First-principles data

DFT (PBEsol) run on chromium gallium carbide MAX phase [P63/mmc], Zr atom occupying a Ga lattice site (Zr_Ga), 25% Zr doping finished: density of states within about 0.4 eV of the Fermi level = 0.906 states/eV per atom
HSEsol run on IrRhCuSi [F-43m], Li substituting for Cu, 1 in 8 finished: density of states within about 0.4 eV of the Fermi level = 0.230 states/eV per atom
optPBE-vdW run on Au-Cu-Zn compound Au12Cu3Zn [P4/mmm], neutral Au monovacancy (V_Au) (site 4 of 5), 32-atom cell, chemical potentials of the pure elements (remark: doubtful: it includes the strain energy of another functional's geometry) finished: defect formation energy = 0.32 eV
DFT (PBEsol) run on stannite copper iron tin sulphide(1 0 0) slab, t_film = 13.5 Å (remark: not the ground state) finished: work function = 5.30 eV
MS1 run on Pt-Au-Bi compound PtAuBi2 [R-3m], neutral Bi monovacancy (V_Bi), 28-atom host supercell finished: density of states within about 0.4 eV of the Fermi level = 0.486 states/eV per atom
r2SCAN meta-GGA run on potassium zinc antimonide (K4ZnSb2) [R-3m], (10-10)-oriented surface, t_film = 6.9 Å finished: surface energy = 0.44 J/m²
HSE06 hybrid DFT run on manganese rhodium phosphide (MnRhP) [Pnma], (0 0 1)-oriented surface, t_film = 7.0 Å finished: computed band gap = 0.00 eV
DFT-LDA run on cadmium mercury sulfide (CdHgS2) [Pna21] (remark: doubtful: the gap is so narrow that the bands may be crossed or inverted) finished: computed band gap = 0.12 eV
HISS+SOC run on In2AlPSb2 [I-4m2], (100) surface, 4.4 Å film finished: ionization potential = 5.40 eV
r2SCAN meta-GGA run on Pt-Pd-Cu compound PtPd5Cu6 [Cmmm] finished: computed band gap = 0.00 eV
HSE06 hybrid DFT run on In-Au-Sn-Bi compound InAu2SnBi [C2/m], (0 1 0)-oriented surface, t_film = 4.4 Å (remark: doubtful) finished: density of states within about 0.2 eV of the Fermi level = 0.342 states/eV per atom
EV93 run on Mg-Rh-In compound MgRh4In3 [I4/mmm], neutral In on the Mg site (In_Mg), 32-atom host supercell finished: density of states within about 0.4 eV of the Fermi level = 0.306 states/eV per atom
optB88-vdW run on Ag3In [I4/mmm] (remark: doubtful: it includes the strain energy of another functional's geometry) finished: energy of formation = 0.01 eV per atom
DFT (PBEsol) run on Ca-In compound Ca5In2 [C2/c], neutral In monovacancy (V_In), 28-atom host supercell finished: density of states within about 0.4 eV of the Fermi level = 0.690 states/eV per atom
BLYP run on calcium magnesium vanadium oxide (CaMg6VO8) [P4/mmm], neutral O monovacancy (v_O) (next to 1 Ca and 5 Mg), 32-atom host supercell finished: net spin moment of the cell = 6 μB, largest spin moment on one atom = 2.615 μB
r²SCAN+SOC run on barium scandium palladium antimonide (Ba2ScPd4Sb3) [C222], La atom occupying a Ba lattice site (La_Ba), 1/6 substitution finished: density of states within about 0.4 eV of the Fermi level = 0.536 states/eV per atom
r²SCAN+D3(BJ) run on Bi2Sb2S3Te3 [Pm] finished: energy of formation = -0.27 eV per atom
HSE06 hybrid DFT run on Cs2RbK2LiBi2 [R3m] finished: energy of formation = -0.45 eV per atom
DFT (PBEsol) run on D019 WIr3, Cr atom occupying a W lattice site (Cr_W), 1/6 substitution finished: density of states within about 0.4 eV of the Fermi level = 0.614 states/eV per atom, spin polarisation near the Fermi level = 13.58 %, net spin moment of the cell = 1.161 μB, largest spin moment on one atom = 1.254 μB
r2SCAN meta-GGA run on Ir-Cu-Pd compound Ir4Cu3Pd [C222] finished: bulk modulus = 268 GPa
BEEF-vdW run on indium gallium selenide (In5GaSe6) [P3m1], neutral In monovacancy (V_In) (site 2 of 5), 36-atom cell, chemical potentials of the pure elements (remark: doubtful: it includes the strain energy of another functional's geometry) finished: defect formation energy = 2.16 eV
HSE06 hybrid DFT run on barium indium germanide (Ba3In4Ge2) [C2/m] finished: computed band gap = 0.00 eV
HSE06 hybrid DFT run on VZn3Ga3 [R-3m], neutral V vacancy, 28-atom cell finished: density of states within about 0.4 eV of the Fermi level = 0.278 states/eV per atom
HSE06 hybrid DFT run on filled skutterudite LaPt4Ge12, neutral H in an interstitial position (H_i), 34-atom cell, chemical potentials of the pure elements (remark: doubtful: it includes the strain energy of another functional's geometry) finished: defect formation energy = 0.27 eV
r2SCAN meta-GGA run on stannite-type Cu2HgGeS4, Na atom occupying a Ge lattice site (Na_Ge), 1/4 substitution finished: lattice constant a = 5.486 Å, lattice constant c = 10.82 Å, mean distance from the doped site to its 4 nearest neighbours = 2.564 Å, change in volume per atom = 2.292 %
AM05 run on manganese tin selenide (Mn3Sn2Se2) [R-3m], Sb atom occupying a Sn lattice site (Sb_Sn) (12-fold site), 1/8 substitution finished: density of states within about 0.4 eV of the Fermi level = 0.595 states/eV per atom, spin polarisation near the Fermi level = -12.67 %, net spin moment of the cell = 21.6 μB, largest spin moment on one atom = 1.862 μB
HSE06 hybrid DFT run on Pd2Ni [I4/mmm], (100) surface, 6.8 Å film (remark: doubtful: it includes the strain energy of another functional's geometry) finished: surface energy = 1.44 J/m²
WC run on ZnMnAsO [P4/nmm], neutral As-on-Mn antisite, 32-atom cell, from the pure elements (remark: doubtful: it includes the strain energy of another functional's geometry) finished: defect formation energy = 2.28 eV
r2SCAN meta-GGA run on Co-Al-Ga compound Co2Al3Ga [Pn-3m] finished: density of states within about 0.4 eV of the Fermi level = 0.587 states/eV per atom, energy of mixing from CoAl2 and CoGa2 in the Fm-3m structure = -5.596 meV/atom
DFT (PBEsol) run on La-Ni-Sn compound La6NiSn2 [Fm-3m], (1 1 1)-oriented surface, t_film = 17.6 Å finished: surface energy = 0.73 J/m²
MACE-MPA-0 (machine-learned potential) run on ScCoTiSi2 [C2/m] finished: shear modulus (Hill average) = 83.76 GPa, Young's modulus (Hill average) = 210.6 GPa, Poisson's ratio (Hill average) = 0.257, longitudinal speed of sound in a polycrystal = 7.412 km/s, transverse speed of sound in a polycrystal = 4.237 km/s, elastic Debye temperature = 570.9 K
r2SCAN meta-GGA run on Zr2Ni2Sn [P42/mnm], (100) surface, 10.5 Å film finished: surface energy = 1.99 J/m²